Computed values

## dissociative electron attachment to gas-phase ReBr yielding Br⁻ and Re
B2GP-PLYP-D3(BJ)//ωB97X-D3(BJ) results
remark: not checked against measurements; a ground state's spin is unsure
thermodynamic threshold energy at 0 K: -0.72 eV

## gas-phase DEA pathway from CrO(OH) to the fragment anion OH⁻ and its neutral counterpart CrO
r²SCAN-D4//ωB97X-D3(BJ) results
remark: not checked against measurements
thermodynamic threshold energy at 0 K: 2.95 eV

## gas-phase dissociative ionization e⁻ + MoMeCl4 → MoCl4⁺ + CH3 + 2 e⁻
r²SCAN-D4//ωB97X-D3(BJ) results
remark: not checked against measurements
thermodynamic threshold energy at 0 K: 9.57 eV

## electron-impact cracking of C₂F₅Br gas to CF₂Br⁺ + CF₃ + 2e⁻, parent molecule: bromopentafluoroethane
ωB97M-V//ωB97X-D3(BJ) results
thermodynamic threshold energy at 0 K: 12.26 eV